DFT results

r2SCAN meta-GGA predicts that a complex of hydrogen in an interstitial position and a carbon interstitial in 4H-carborundum (4H polytype, charge +1, Cs symmetry, local vibrational mode: the 4th highest of 6, a bend or wag of H across its bond to C) has a harmonic wavenumber of 1179 cm-1 and a harmonic wavenumber (¹³C in place of ¹²C at the defect's C) of 1178 cm-1.

ωB97M-V//ωB97X-D3(BJ) gives the gas-phase reaction Ir(SiH3)(CO)4⁻ → Ir(CO)4⁻ + SiH3 (remark: not checked against measurements) a dissociation energy at 0 K of 1.08 eV.

r2SCAN+rVV10 gives one Bi atom on a free-standing 1H-MoS2 sheet with a MoS3 vacancy complex cut from the top side, three S neighbours of the missing Mo being absent (remark: not checked against measurements; leaving the opening costs more) a barrier to pass through the sheet from where it lands (from above) of 1.68 eV and a barrier to pass through the sheet from where it lands (from below) of 1.61 eV.

r2SCAN meta-GGA predicts that an O atom (bonded to 4 Zn; 3.81 Å from the defect) at an O vacancy (charge 0; the missing O was bonded to 4 Zn; nearest metals Zn at 1.5 Å, Zn at 1.6 Å, Zn at 2.3 Å, Zn at 2.4 Å and Zn at 3.6 Å) in amorphous gallium-zinc oxide (1:5 Ga:Zn) (remark: not checked against measurements; a learned potential made the glass; with the core hole its sign may differ) has an initial-state O 1s binding-energy shift (relative to its element's mean in the defect-free film) of 0.10 eV and an initial-state O 1s binding-energy shift (relative to the same atom without the defect) of -0.37 eV.

r2SCAN on HSE06 geometries predicts that interstitial W in wurtzite GaN [P63mc] (charge +3, spin 1/2, about Cs symmetry, nucleus: N with 4 Ga at 1.94 to 2.08 Å and 1 W at 2.48 Å, 2.48 Å from the atom with the most spin) has a quadrupole coupling eQVzz/h of ¹⁴N of 0.16 MHz and a net spin on the atom (in its Voronoi cell) of 0.006 electrons.

PBE0-D3(BJ)//ωB97X-D3(BJ) gives gaseous MoCl4I (name: tetrachloroiodomolybdenum) (remark: not checked against measurements) a vertical ionization energy of 8.96 eV and an adiabatic electron affinity of 4.09 eV.

HSE06 on r2SCAN geometries gives an O atom (bonded to 3 Zn; 3.07 Å from the defect) at interstitial H (charge -1; as a hydroxyl; nearest metals Zn at 2.5 Å, Zn at 2.5 Å, Zn at 2.7 Å, In at 2.9 Å and Zn at 3.1 Å) in amorphous indium-zinc oxide (1:2 In:Zn) (remark: such values missed their lab check; a learned potential made the glass; it may ionize in a larger cell; metals trap two of the electrons, and in HSE06 such forms are almost never as stable as charge +1; includes a lasting rearrangement of the glass) a quadrupole coupling C_Q of ¹⁷O of 4.36 MHz.

CCSD(T)//PBE0-D3(BJ) gives the gas-phase reaction WCl5(OiPr) → WCl5 + OiPr (remark: not checked against measurements; spin-orbit coupling is treated only roughly) a bond dissociation enthalpy at 298 K of 292.6 kJ/mol.